At the GGA-PBEsol level, Cd1 O5 Si1 Sn1 (space group #15) shows a calculated width of the largest electronic gap close to EF of 2.340 eV and a calculated ε(lowest unoccupied) − ε(highest occupied) of 2.340 eV. According to r2SCAN+SOC, the Ta-Nb compound Ta3Nb4 (space group #139) has a calculated band gap of 0.00 eV. At the HSE level, the (010) facet of cadmium mercury zinc telluride (CdHgZn3Te5) (space group #8) (6.6-Å-thick slab) shows an E_vac − E_CBM of 3.43 eV. At the optPBE-vdW level, the (110) surface of CuIn3 (space group P21/m) (3.5 Å film) shows an electronic DOS in a window of about ±0.2 eV centered on the Fermi energy of 0.473 states/eV per atom. According to PBEsol+DMFT, Ag2 As1 Mn2 S6 (space group #12) (remark: not the ground state) has a calculated band gap of 0.00 eV. At the rMS-RPBEl level, the (001) facet of cobalt indium sulfide (Co4InS8) (space group #216) (4.8-Å-thick slab) shows a work function of 5.16 eV. At the MACE-MPA-0 (machine-learned potential) level, Ti4AlC2O (space group Amm2) shows a cell volume per atom of 11.9 A^3/atom. At the GGA-PBEsol level, the Mg-La-Pd-In compound Mg3La3Pd2In (space group #189) shows a B0 of 59 GPa. According to GGA-PBEsol, the Cu-Sn compound Cu5Sn (space group #155) has an enthalpy of formation of 0.01 eV atom⁻¹. At the r2SCAN+D3(BJ)-ATM level, W substituting for Si in ilmenite-type ZnSiO3 (space group R-3) (1 in 8) shows a ΔE_sub of 4.91 eV. According to r2SCAN+rVV10, a neutral Mn vacancy in Sc2Mn3Al (space group R-3m) (24-atom cell, from the pure elements) has a formation energy of 2.03 eV. According to r²SCAN, BaPdN (space group P42/mmc) has an electronic DOS in a window of about ±0.4 eV centered on the Fermi energy of 0.425 states/eV per atom. According to GGA-PBEsol, the (10-11) facet of Ir-Pd-Sn compound Ir2PdSn4 (space group #166) (10.8-Å-thick slab) has a work function of 4.35 eV. According to r²SCAN, MnP-type MoAs (space group #62) has a cell volume per atom of 16.3 A^3/atom. According to r²SCAN, Pt substituting for Al in B2 PdAl (space group Pm-3m) (6.25% Pt) has an electronic DOS in a window of about ±0.4 eV centered on the Fermi energy of 0.280 states/eV per atom. At the r²SCAN level, the (101) facet of Mg-Ir-Au compound Mg3IrAu2 (space group #123) (15.0-Å-thick slab) shows an electronic DOS in a window of about ±0.2 eV centered on the Fermi energy of 0.365 states/eV per atom. According to r2SCAN+D3(BJ)-ATM, the (110) facet of Y-Sc-Au-Ag compound YScAuAg (space group #216) (7.4-Å-thick slab) has an electronic DOS in a window of about ±0.2 eV centered on the Fermi energy of 0.894 states/eV per atom. According to r2SCAN+D3(BJ)-ATM, Cd_Cu in Cu2 S3 Si1 (space group #36) (substitution level 1/12) has a total spin magnetic moment of the cell of 1 Bohr magnetons and a largest on-site spin moment of 0.206 Bohr magnetons. At the optB88-vdW level, the Nb-Ga-Sn compound Nb10Ga3Sn3 (space group #1) shows an electronic DOS in a window of about ±0.4 eV centered on the Fermi energy of 0.648 states/eV per atom. At the r²SCAN level, N substituting for O (site 1 of 4) in Gd3SbO7 (space group Cmcm) (1 in 28) shows a total spin magnetic moment of the cell of 85 Bohr magnetons and a largest on-site spin moment of 6.933 Bohr magnetons. At the PBEsol+DMFT level, Sc_Mo in zirconium molybdenum vanadium sulfide (ZrMo2VS8) (space group #44) (substitution level 1/4) shows a largest long-lived d-shell local moment in the paramagnetic state of 0.826 Bohr magnetons and a maximum short-time (τ = 0) d-shell moment of 1.880 Bohr magnetons. According to HISS, strontium phosphide (Sr2P) (space group #166) has an electronic DOS in a window of about ±0.2 eV centered on the Fermi energy of 0.384 states/eV per atom and a ⟨vF⟩ of 4.537 10⁵ m/s. According to PET-OMat-S+D3(BJ) (machine-learned potential), Si_In (site 4 of 4) in scandium indium nitride (ScIn4N5) (space group #8) (substitution level 1/12) has a ΔE_sub of -2.57 eV. At the GGA-PBEsol level, the (100) facet of Ag2 Ba1 Se2 Si1 Te2 (space group #5) (3.7-Å-thick slab) shows an E_vac − E_CBM of 3.53 eV.